First-principles data

As4Ca3Ga2 [Pnnm, #58]
functional: r²SCAN
elastic modulus c44: 49.6 GPa
elastic modulus c55: 38.3 GPa
elastic modulus c66: 28.4 GPa

Se2S [P21]
functional: r2SCAN+rVV10
elastic modulus c44: 8.6 GPa
elastic modulus c55: 9.1 GPa
elastic modulus c66: 4.3 GPa
elastic modulus c15: -0.4 GPa
elastic modulus c25: 1.3 GPa
elastic modulus c35: 2.5 GPa